We ran r2SCAN meta-GGA on tetragonal Pd2CoCuIn8 (No. 139) (remark: doubtful) and found that its alloy formation enthalpy from the P4/mmm parent compounds PdCoIn4 and PdCuIn4 is -8.451 meV per atom.